DFT results

- Sc2Zr2O7 [C2/m]: SevenNet-0 (machine-learned potential) average volume per atom 15.2 Å³ per atom
- Pt5Sn [C2/m]: GGA-PBEsol lowest zone-center optical phonon frequency (negative if imaginary) 74.55 cm^-1
- (100) TiVN surface [P4/nmm], 6.0 Å thick film: GGA-PBEsol electron work function 3.51 eV
- In3Ga3N5As [Cm]: GGA-PBEsol calculated VBM–CBM gap 0.00 eV
- In7Te10 [R32], Pb_In defect (site 1 of 3), 1 of 14 replaced: AK13 M_tot per cell 1 μB, maximum local spin moment 0.139 μB
- Y3RhPd2Sn3 [P31m], Bi substituting for Sn, 1 in 9: GGA-PBEsol average DOS within approximately ±0.4 eV of the Fermi level 0.448 states/eV per atom
- Hf2TlC [P63/mmc]: GGA-PBEsol average DOS within approximately ±0.2 eV of the Fermi level 0.259 states/eV per atom
- YClBr2 [C2/m], Te_Br defect, 1 of 16 replaced: HSE06+D3(BJ) (remark: doubtful: it includes the strain energy of another functional's geometry) substitutional energy 3.03 eV